First-principles data

formula & symmetry & method & remark & result \\
\hline
FeNi2O3 & P-3m1 & SevenNet-l3i5 (machine-learned potential) & not the ground state & elastic constant C44 51.05 GPa \\
YLaAl2O6 & #164 & SevenNet-0+D3(BJ) (machine-learned potential) & - & elastic constant C44 107.8 GPa \\
In2Cu & #225 & PBEsol & - & elastic constant C44 32.83 GPa; Poisson's ratio (Hill average) 0.303; longitudinal speed of sound in a polycrystal 3.784 km/s; transverse speed of sound in a polycrystal 2.010 km/s; elastic Debye temperature 244.5 K \\
Sr2RhO2S2 & #139 & MACE-MPA-0 (machine-learned potential) & - & elastic constant C44 15.49 GPa \\
NbVCSi & #160 & MACE-MPA-0 (machine-learned potential) & - & elastic constant C44 60.35 GPa; Poisson's ratio (Hill average) 0.334; longitudinal speed of sound in a polycrystal 6.708 km/s; transverse speed of sound in a polycrystal 3.352 km/s; elastic Debye temperature 475.4 K \\
Rb4PBr & #187 & PBE+D3(BJ) & - & elastic constant C44 8.52 GPa \\
ordered Ga0.5Al0.5As0.5Sb0.5 & #160 & PBE & - & elastic constant C44 29.55 GPa \\
Hf7CN6 & #166 & PET-OMat-S (machine-learned potential) & - & elastic constant C44 167.8 GPa; Poisson's ratio (Hill average) 0.259; longitudinal speed of sound in a polycrystal 5.719 km/s; transverse speed of sound in a polycrystal 3.262 km/s; elastic Debye temperature 474.2 K \\
La2CoIn8 & #123 & PET-OMat-S (machine-learned potential) & - & elastic constant C44 29.41 GPa; Poisson's ratio (Hill average) 0.270; longitudinal speed of sound in a polycrystal 3.603 km/s; transverse speed of sound in a polycrystal 2.023 km/s; elastic Debye temperature 228.3 K \\
ZrMoN2 & P-3m1 & PBEsol & - & elastic constant C44 234.4 GPa \\
MnFe3Ni12 & #123 & SevenNet-0 (machine-learned potential) & - & elastic constant C44 76.84 GPa; Poisson's ratio (Hill average) 0.354; longitudinal speed of sound in a polycrystal 5.392 km/s; transverse speed of sound in a polycrystal 2.562 km/s; elastic Debye temperature 384.6 K \\
ordered Ge0.5Si0.5C & #122 & PET-MAD-S 1.6 (machine-learned potential) & - & elastic constant C44 213.3 GPa; Poisson's ratio (Hill average) 0.167; Vickers hardness (empirical estimate) 24.92 GPa; longitudinal speed of sound in a polycrystal 9.421 km/s; transverse speed of sound in a polycrystal 5.955 km/s; elastic Debye temperature 873.7 K \\